Task: estimate the r2SCAN+rVV10 result for a surface Cu atom (bonded to 8 Cu, and to O of the adsorbate; 0.1 Å above the adsorbate-free surface's top heavy atom) beside intact adsorbed HCOOH on bare Cu(100) slab (at a coverage of 0.99/nm²).
Answer: shortest Cu–Cu bond 2.54 Å, longest Cu–Cu bond 2.57 Å and surface–adsorbate Cu–O bond length 2.08 Å